monoclinic MgS<sub>3</sub>Se<sub>3</sub>Zn<sub>5</sub> [Cm] | DFT-PBEsol | enthalpy of formation: -0.8 eV atom⁻¹
tetragonal Ir<sub>2</sub>PdSi<sub>2</sub> [P4/mbm] | r²SCAN+SOC | enthalpy of formation: -0.5 eV atom⁻¹
rhombohedral Co<sub>3</sub>Nb [R-3m] | DFT-PBEsol | enthalpy of formation: -0.2 eV atom⁻¹; vs experimental value: Co3Nb (phase not stated): formation enthalpy = -14.1 kcal/mol, or -0.153 eV/atom (298 K)
Ga3AlP3Sb [R3m] | DFT-PBEsol | enthalpy of formation: -0.3 eV atom⁻¹
tetragonal HfZn<sub>5</sub>Zr<sub>4</sub> [P4/mmm] | r²SCAN+SOC (remark: doubtful: it includes the strain energy of another functional's geometry) | enthalpy of formation: -0.3 eV atom⁻¹
trigonal Al<sub>3</sub>IrPtW<sub>3</sub> [P3] | DFT-r2SCAN | enthalpy of formation: -0.1 eV atom⁻¹
monoclinic Mo<sub>2</sub>S<sub>3</sub>Se<sub>3</sub>Ta [Cm] | r²SCAN+D3(BJ) | enthalpy of formation: -1.0 eV atom⁻¹
monoclinic Hf<sub>2</sub>N<sub>2</sub>Ti [C2/m] | PET-OMat-S (machine-learned potential) | enthalpy of formation: -1.5 eV atom⁻¹
rhombohedral C<sub>7</sub>Ta<sub>3</sub>Ti<sub>2</sub>V<sub>2</sub> [R-3m] | DFT-HSE06 | enthalpy of formation: -0.8 eV atom⁻¹
tetragonal GaInLa<sub>2</sub> [P4/mmm] | PBEsol+D3(BJ) (remark: doubtful: it includes the strain energy of another functional's geometry) | enthalpy of formation: -0.5 eV atom⁻¹
monoclinic Se<sub>3</sub>Te<sub>5</sub>W<sub>4</sub> [Cm] | r²SCAN+rVV10 | enthalpy of formation: -0.3 eV atom⁻¹
Mg4YCu2 [R-3m] | DFT (LDA) (remark: doubtful: it includes the strain energy of another functional's geometry) | enthalpy of formation: -0.1 eV atom⁻¹
monoclinic Ba<sub>2</sub>OS<sub>5</sub> [C2] | DFT-r2SCAN (remark: doubtful: it relaxed to a cell whose proportions differ from the given one's by over 8%) | enthalpy of formation: -1.2 eV atom⁻¹
La2GaAl5 [Amm2] | DFT-PBEsol | enthalpy of formation: -0.5 eV atom⁻¹
tetragonal AlCaPdSi<sub>2</sub> [I-4m2] | DFT-r2SCAN | enthalpy of formation: -0.7 eV atom⁻¹
monoclinic K<sub>3</sub>NbO<sub>2</sub>SSe [Cm] | DFT-PBEsol | enthalpy of formation: -1.7 eV atom⁻¹
cubic CrF<sub>6</sub>Rb<sub>3</sub> [Fm-3m] | DFT-PBEsol | enthalpy of formation: -2.8 eV atom⁻¹
monoclinic GeSi [P2<sub>1</sub>] | DFT (LDA) (remark: doubtful: it includes the strain energy of another functional's geometry) | enthalpy of formation: 0.1 eV atom⁻¹
tetragonal KMnSb [P4/nmm] | DFT-r2SCAN (remark: not the ground state; doubtful: it includes the strain energy of another functional's geometry) | enthalpy of formation: -0.4 eV atom⁻¹
tetragonal BLiMgN<sub>2</sub> [I-4m2] | DFT-HSE06 | enthalpy of formation: -1.0 eV atom⁻¹
monoclinic Mo<sub>4</sub>S<sub>10</sub>W [Cm] | HSE06+D3(BJ) (remark: doubtful: it includes the strain energy of another functional's geometry) | enthalpy of formation: -1.0 eV atom⁻¹
monoclinic N<sub>2</sub>STe<sub>2</sub>Y<sub>4</sub> [C2/m] | DFT-PBEsol | enthalpy of formation: -1.8 eV atom⁻¹
orthorhombic MnNi<sub>3</sub>Se<sub>2</sub>Te<sub>2</sub> [Cmm2] | DFT (LDA) (remark: doubtful: it includes the strain energy of another functional's geometry) | enthalpy of formation: -0.2 eV atom⁻¹
tetragonal S<sub>3</sub>SeZr<sub>4</sub> [I4mm] | DFT-PBEsol | enthalpy of formation: -1.5 eV atom⁻¹